RbI3 in Pnma, Se on I's site, site 4c at 0.13 0.25 0.54 / r²SCAN+rVV10 with HSE06 band edges / unpaired electrons (charge +1) 0.00 / unpaired electrons (charge 0) 1 / unpaired electrons (charge -1) 0.00
molybdenum dinitride in P63/mmc, v_{N} / r²SCAN with HSE06 band edges / unpaired electrons (charge +1) 0.00 / unpaired electrons (charge 0) 1 / unpaired electrons (charge -1) 0.00 / unpaired electrons (charge -2) 1
TlLi5O4 in P42/nmc, Tl_{Li}, crystallographic site 8f, atomic coordinates (0.12, 0.88, 0.25) / r²SCAN with HSE06 band edges (remark: further charges may be stable) / unpaired electrons (charge +2) 0.00 / unpaired electrons (charge +1) 1 / unpaired electrons (charge 0) 0.00
MgBaO2 in Cmcm, v_{O}, Wyckoff position 4a (0, 0, 0) / r²SCAN with HSE06 band edges (remark: further charges may be stable) / unpaired electrons (charge +2) 0.00 / unpaired electrons (charge +1) 1 / unpaired electrons (charge 0) 0.00